DFT results

[r2SCAN+rVV10] C₅H₆BrClN₄ (space group C2/c, monoclinic): closest H–N contact distance = 1.01 Å, closest C–H contact distance = 1.09 Å, closest C–N contact distance = 1.32 Å, NN C–C separation = 1.37 Å, closest C–Cl contact distance = 1.74 Å, closest C–Br contact distance = 1.88 Å
[r2SCAN+rVV10] C₁₂H₁₃IN₂O₄ (space group P2₁, monoclinic): energy above the ground-state hull = 196 meV atom⁻¹, crystal binding energy relative to isolated atoms = 4.87 eV atom⁻¹, theoretical density = 1.92 g/cm^3, formation energy with SOC = -0.324 eV atom⁻¹
[r²SCAN] CaAu₂GaAl (space group P4/nmm, tetragonal): compression modulus = 85 GPa
[r²SCAN] Y₂Au₆Ga (space group P3̄m1, trigonal): number of electrons in occupied 4d states per Y atom = 2.0, centroid of the occupied Y 4d PDOS (EF = 0) = -3.17 eV, number of electrons in occupied 5d states per Au atom = 9.6, centroid of the occupied Au 5d PDOS (EF = 0) = -4.88 eV, number of electrons in occupied 4s states per Ga atom = 1.3, centroid of the occupied Ga 4s PDOS (EF = 0) = -7.16 eV
[r²SCAN] LaPtCu (space group P6̄m2, hexagonal): unscreened Drude plasma energy = 3.79 eV, minimum unscreened ħω_p over polarizations = 3.34 eV, lowest plasmon energy = 7.27 eV, solar absorptance αs (opaque) = 46 %, visible light transmission (VLT) through a 10 nm film = 24 %, width of the hyperbolic region = 0.00 eV
[r²SCAN] Ba4GaNbO8 (space group P21/c): atomic volume = 17 Å3/atom
[r²SCAN] La₆RhAu₂C (space group P2₁/c, monoclinic): ρλ product along the least favorable axis = 33.7 ×10⁻¹⁶ Ω m²
[r²SCAN] Sr₂PdGaN (space group P2₁/m, monoclinic): number of electrons in occupied 4d states per Pd atom = 9.5, centroid of the occupied Pd 4d PDOS (EF = 0) = -3.06 eV, number of electrons in occupied 4s states per Ga atom = 1.3, centroid of the occupied Ga 4s PDOS (EF = 0) = -6.34 eV, number of electrons in occupied 4p states per Ga atom = 2.0, centroid of the occupied Ga 4p PDOS (EF = 0) = -2.74 eV
[r²SCAN] CaN (space group C2/m): valence-band separation Ev1 − Ev2 within the VBM spin channel = 0.15 eV
[r²SCAN] MnB₂ (space group Immm, orthorhombic): reflectivity at 450 nm = 47 %, reflectivity at 550 nm = 50 %, reflectivity at 633 nm = 47 %, reflectivity at 650 nm = 47 %
[r2SCAN+U] Ca₃V₂Si₃O₁₂ (space group P1̄, triclinic): second-order elastic constant C44 = 80.4 GPa, second-order elastic constant C55 = 86.8 GPa, second-order elastic constant C66 = 81.1 GPa, second-order elastic constant C14 = 1.5 GPa, second-order elastic constant C15 = 1.3 GPa, second-order elastic constant C16 = -2.9 GPa
[r²SCAN] ScNiAs (space group P6₃mc, hexagonal): density of electronic states at εF = 0.084 per eV per atom
[r2SCAN + SOC] C₁₀H₉BrN₄OS (space group P1̄, triclinic): r2SCAN band gap with spin-orbit coupling = 2.45 eV
[r²SCAN] BaSr₄Ca₁₅ (space group P4/mmm, tetragonal): NN Ca–Ca separation = 4.02 Å, closest Sr–Ca contact distance = 4.02 Å, closest Ba–Ca contact distance = 4.05 Å
[r²SCAN] Sr2NbN3 (space group Cmc21): theoretical E_gap = 2.8 eV
[r2SCAN+U] Rb₂NaNi₂F₇ (space group I4/mmm, tetragonal): theoretical E_gap = 5.2 eV